Computed values

Calculations on a surface Si atom (bonded to H and 2 Si, and to O of the adsorbate; 1.4 Å above the adsorbate-free surface's top heavy atom) beside reacted RuO4 (split into HO3Ru (with H from the slab, on Si) and O (on Si)) on Si(110) surface with each outermost Si atom capped by one H atom (coverage 0.80 per nm²) with r2SCAN ΔSCF on r2SCAN+rVV10 geometries (remark: its lab check passed, but had no case like this; other products may be lower) yield a BE(Si 2p3/2) relative to E_vac of the surface prior to adsorption (single-line experimental calibration) of 104.08 eV, a XPS chemical shift of Si 2p3/2 from the substrate component of 0.20 eV, an initial-state contribution to the Si 2p3/2 core-level shift relative to the substrate peak of -0.50 eV and a Si 2p3/2 final-state shift vs. the substrate line of 0.70 eV.